| Crystal | Symmetry | Theory | Hole mass (harmonic mean over directions) [m_e] |
|---|---|---|---|
| Tl2ZnF4 | I4/mmm | PBEsol | 1.617 |